Within DFT-LDA, Li2ThGeSe2S2 [P2/m] is found to have a transverse elastic wave velocity in the polycrystal of 2.227 km s⁻¹ and an elastic Debye temperature θD of 267.7 K.